DFT results

HSE06 predicts that Cu substituting for Ni in Mg2Ni3As in R-3m (1 in 12) has a density of states N(E) averaged over approximately EF ± 0.4 eV of 0.372 states/eV per atom. MS1 predicts that BaSi2 in P6/mmm has a density of states N(E) averaged over approximately EF ± 0.4 eV of 0.503 states/eV per atom. HISS predicts that Nb3B2 in P4/mbm has a density of states N(E) averaged over approximately EF ± 0.4 eV of 0.221 states/eV per atom. OFR2 gives a neutral Mg vacancy in MgZrPdZn in F-43m (32-atom cell) a density of states N(E) averaged over approximately EF ± 0.4 eV of 0.521 states/eV per atom.